FeO₆RhSr₃ in R3̄c by r2SCAN -> ΔHf -2.34 eV/atom
InKSb in P6₃/mmc, spin-paired calculation by r²SCAN+rVV10 -> ΔHf -0.33 eV/atom
Ca₂PtRa in Cmcm by r²SCAN+rVV10 -> ΔHf -0.51 eV/atom
rock-salt lutetium monotelluride by r²SCAN+rVV10 -> ΔHf -1.26 eV/atom
α-NbPt₃ by r2SCAN -> ΔHf -0.73 eV/atom
Cu₂LaSb₂ in P4/nmm by r2SCAN -> ΔHf -0.58 eV/atom
AuCd₁₁Hg₁₂O₂₄ in C2/m by r2SCAN -> ΔHf -0.78 eV/atom
Tl3AsO4 in P63 by r2SCAN -> ΔHf -1.18 eV/atom
Sc₃Si₈Zr in Pmm2 by r2SCAN -> ΔHf -0.55 eV/atom
Li2InAlS4 in I-4 by r²SCAN+rVV10 -> ΔHf -1.30 eV/atom
Ba₇LuO₃₂Sr₈ in P1 by r²SCAN0 -> ΔHf -2.08 eV/atom
MgFeP4O12 in C2/c by r²SCAN+U -> ΔHf -2.50 eV/atom